First-principles data

With r²SCAN+rVV10, we obtain for B3 beryllium selenide a volume of 17.1 Å³/atom. Calculations on CaB6 (space group Pm-3m) with BLYP yield a lattice constant a of 4.165 Å. Experiment gives CaB6 (Pm-3m) a = 4.151 Å.